amorphous SiO₂ with a surface OH density of 4.1 nm⁻², surface O atom (bonded to Si, and to Al of the adsorbate; level with the adsorbate-free surface's top heavy atom; one of 2 alike) beside the adsorbed product of the step O-H* + O-AlEt2* → (O)2AlEt* + C2H6 (earlier: AlEt3 monomer binds at O-H and loses Et as C2H6), surface coverage 0.69 nm⁻²
functional: HSE06 ΔSCF on r2SCAN+rVV10 geometries
remark: its lab check passed, but had no case like this; one small patch, and a learned potential made the glass; the surface is metastable, as it has a lower form; the product may have lower forms
BE(O 1s) relative to E_vac of the surface prior to adsorption (single-line experimental calibration): 537.62 eV
ΔEB(O 1s) relative to the substrate line: -0.55 eV

OH-terminated m-HfO₂(1̄11) (terminal OH: 2.3 nm⁻², bridging OH: 2.3 nm⁻²), surface O atom (bonded to 3 Hf, and to Hf of the adsorbate; 1.2 Å below the adsorbate-free surface's top heavy atom) beside the adsorbed product of the step O-H* + Hf(MeCp)2Me(OMe) → O-Hf(MeCp)Me(OMe)* + MeCpH, surface coverage 0.76 nm⁻²
functional: HSE06 ΔSCF on r2SCAN+rVV10 geometries
remark: its lab check passed, but had no case like this; the product may have lower forms
BE(O 1s) relative to E_vac of the surface prior to adsorption (single-line experimental calibration): 535.19 eV
ΔEB(O 1s) relative to the substrate line: 0.00 eV